Within PBEsol+D3, a sheet of InSb3STe5 (Cm) (2 layers) (remark: doubtful) is found to have an electron affinity χ of 4.84 eV.

Within DFT-PBEsol, the (11-20) surface of SrSnS3 (strontium tin sulfide) (R-3) (6.8 Å film) is found to have an electron affinity χ of 4.55 eV.

Within HSE12, the (100) surface of PtCs2F4Cl2 (I4/mmm) (13.9 Å film) is found to have an electron affinity χ of 4.01 eV.

Within DFT (r2SCAN), the (11-20) surface of BaAgP (barium silver phosphide) (P63/mmc) (6.6 Å film) is found to have an electron affinity χ of 3.25 eV.